At the GGA-PBEsol level, SnO$_{2}$ [I4/mmm] shows a formation energy of -1.26 eV atom⁻¹. In the lab, SnO2 (tetragonal, P42/mnm) shows a formation enthalpy of -2.006 eV/atom (298 K).
According to GGA-PBE, TaMnNiAl [F$\bar{4}$3m] (remark: without LO-TO splitting) has a top zone-centre optical mode of 307 cm⁻¹.
According to GGA-PBE, NiAuSn8 [C222] (+4.5% uniaxial strain along [001]) has a mean atomic volume of 25.5 Å^3/atom.
At the PET-OMat-S (machine-learned potential) level, LiBeAs [P4/nmm] (uniaxial [100] strain of +2%, laterally clamped) (remark: without LO-TO splitting) shows a top zone-centre optical mode of 544 cm⁻¹.
At the GFN1-xTB (tight binding) level, GeSi$_{3}$C$_{3}$Sn [P3m1] (+0.75% biaxial strain parallel to (10$\bar{1}$0)) shows a density of states within about 0.2 eV of the Fermi energy of 0.131 states/eV per atom, a ΔE vs. the undeformed cell of 1.448 meV/atom and an average in-plane normal stress (+ tensile, − compressive) of 2.209 GPa.
According to BLYP, Mn$_{2}$OSe [R$\bar{3}$m] (remark: doubtful: differences from other cells or methods may come from unequal k-meshes, smearings or other settings) has a maximum local spin moment of 3.731 μ_B.
According to r2SCAN0, In$_{2}$GaAlAs$_{4}$ [Pmm2] (in the unit cell of In$_{2}$GaAlSb$_{4}$) (remark: doubtful: the run may have ended in a false, metastable or unconverged electronic or spin state) has a computed minimum direct energy gap of 0.719 eV.
At the HSE06@PBE level, GaAl$_{3}$As$_{4}$ [Amm2] shows a computed E$_{g}$ of 1.89 eV. In experiments on Ga0.25Al0.75As (alloy, F-43m), the band gap is 2.0 eV (300 K, indirect, Schottky barrier photoresponse).